{"formula": "Zr2Ni2GaBi", "sg": "I-42d", "case": "holes", "xc": "r2SCAN + spin-orbit coupling", "remark": "The undoped crystal's own electrons and holes change the coefficient by 10 μV/K or more up to 10¹⁹ per cm³ at 600 K and up to 10²⁰ at 900 K, and the second set's often at heavier doping and lower temperature too. Those values, of which some even have their sign reversed, hang on the gap, and on giving electrons and holes the same relaxation time. HSE06 gives these bands a gap of 0.60 eV", "maximum PF/τ at 300 K [×10¹⁰ W/(m K² s)]": 18, "maximum PF/τ at 600 K [×10¹⁰ W/(m K² s)]": 36, "maximum PF/τ at 900 K [×10¹⁰ W/(m K² s)]": 45}
{"formula": "LaYCu2O2Te2", "sg": "P4mm", "case": "holes", "xc": "r2SCAN + spin-orbit coupling", "max. power factor/τ (Seebeck magnitude ≥ 100 μV/K, T = 300 K) [×10¹⁰ W/(m K² s)]": 5.1, "max. power factor/τ (Seebeck magnitude ≥ 100 μV/K, T = 600 K) [×10¹⁰ W/(m K² s)]": 20}
{"formula": "AuOF", "sg": "R-3", "case": "electrons", "xc": "r2SCAN + spin-orbit coupling", "maximum PF/τ at 300 K [×10¹⁰ W/(m K² s)]": 8.7, "maximum PF/τ at 600 K [×10¹⁰ W/(m K² s)]": 13, "maximum PF/τ at 900 K [×10¹⁰ W/(m K² s)]": 15}
{"formula": "3R-tungsten diselenide", "case": "holes", "xc": "r2SCAN + spin-orbit coupling", "remark": "The undoped crystal's own electrons and holes change the coefficient by 10 μV/K or more up to 10¹⁸ per cm³ at 900 K, and the second set's often at heavier doping and lower temperature too. Those values hang on the gap, and on giving electrons and holes the same relaxation time. r2SCAN usually makes a gap too narrow. HSE06 gives these bands a gap of 1.36 eV", "maximum PF/τ at 300 K [×10¹⁰ W/(m K² s)]": 9.2, "maximum PF/τ at 600 K [×10¹⁰ W/(m K² s)]": 24, "maximum PF/τ at 900 K [×10¹⁰ W/(m K² s)]": 39}
{"formula": "V2O5 (vanadium pentoxide)", "sg": "C2/m", "case": "n-type conduction", "xc": "HSE06 + spin-orbit coupling", "maximum PF/τ at 300 K [×10¹⁰ W/(m K² s)]": 9.4, "maximum PF/τ at 600 K [×10¹⁰ W/(m K² s)]": 18, "maximum PF/τ at 900 K [×10¹⁰ W/(m K² s)]": 20}
{"formula": "AgMg2GaSe4", "sg": "I-42m", "case": "n-type conduction", "xc": "HSE06 + spin-orbit coupling", "maximum PF/τ at 300 K [×10¹⁰ W/(m K² s)]": 1.7, "maximum PF/τ at 600 K [×10¹⁰ W/(m K² s)]": 4.6, "maximum PF/τ at 900 K [×10¹⁰ W/(m K² s)]": 8.2}
{"formula": "alpha-titanium nitride bromide", "case": "holes", "xc": "HSE06 + spin-orbit coupling", "maximum PF/τ at 300 K [×10¹⁰ W/(m K² s)]": 6.9, "maximum PF/τ at 600 K [×10¹⁰ W/(m K² s)]": 15, "maximum PF/τ at 900 K [×10¹⁰ W/(m K² s)]": 27}
{"formula": "Lu2Hf2O7 (lutetium hafnate)", "sg": "C2/m", "case": "n-type conduction", "xc": "r2SCAN + spin-orbit coupling", "maximum PF/τ at 300 K [×10¹⁰ W/(m K² s)]": 2.9, "maximum PF/τ at 600 K [×10¹⁰ W/(m K² s)]": 7.9, "maximum PF/τ at 900 K [×10¹⁰ W/(m K² s)]": 14}